Computed values

According to PBE, TiSiC2 (P3m1) (P3m1 ordered phase, 38% dissimilar pairs) has an E − E(P3m1 order, 25% unlike pairs) of 25.95 meV per atom. According to MACE-MPA-0+D3(BJ) (machine-learned potential), MgZnO2 (P3m1) (P3m1 ordered phase, 38% dissimilar pairs) has an E − E(P3m1 order, 25% unlike pairs) of -2.093 meV per atom. According to PW91, Ga3Al5As8 (P3m1) (P3m1 ordered phase, 38% dissimilar pairs) (remark: doubtful: it includes the strain energy of another functional's geometry) has an E − E(P3m1 order, 25% unlike pairs) of 0.476 meV per atom. According to MS2, Ga2NP (P3m1) (P3m1 order with 38% unlike pairs) (remark: doubtful: it includes the strain energy of another functional's geometry) has an E − E(P3m1 order, 25% unlike pairs) of 10.65 meV per atom. At the r2SCAN+D3(BJ) level, HfSSe (P-3m1) (P-3m1 order with 12% unlike pairs) shows an E − E(P3m1 order, 25% unlike pairs) of -0.111 meV per atom. According to rSCAN, Ga4Te2SeS (P3m1) (P3m1 ordered phase, 0% dissimilar pairs) (remark: doubtful: it includes the strain energy of another functional's geometry) has an E − E(P3m1 order, 25% unlike pairs) of 1.377 meV per atom. According to PET-OMAD-S (machine-learned potential), GaAlN2 (P3m1) (P3m1 ordered phase, 50% dissimilar pairs) has an E − E(P3m1 order, 25% unlike pairs) of 0.064 meV per atom. According to AM05, GeSiC2 (P3m1) (P3m1 ordered phase, 12% dissimilar pairs) (remark: doubtful: it includes the strain energy of another functional's geometry) has an E − E(P3m1 order, 25% unlike pairs) of 0.208 meV per atom. According to LDA, In4TeSe2S (P3m1) (P3m1 ordered phase, 0% dissimilar pairs) (remark: doubtful: it includes the strain energy of another functional's geometry) has an E − E(P3m1 order, 25% unlike pairs) of 0.610 meV per atom. According to PET-OMAD-S (machine-learned potential), In4TeSeS2 (P3m1) (P3m1 ordered phase, 12% dissimilar pairs) (remark: doubtful: it includes the strain energy of another functional's geometry) has an E − E(P3m1 order, 25% unlike pairs) of -0.452 meV per atom. According to PBE+D3(BJ), PtSSe (P3m1) (P3m1 ordered phase, 12% dissimilar pairs) has an E − E(P3m1 order, 25% unlike pairs) of 3.406 meV per atom. At the HSE06 level, InAlN2 (P3m1) (P3m1 ordered phase, 12% dissimilar pairs) (remark: doubtful: it includes the strain energy of another functional's geometry) shows an E − E(P3m1 order, 25% unlike pairs) of 0.092 meV per atom.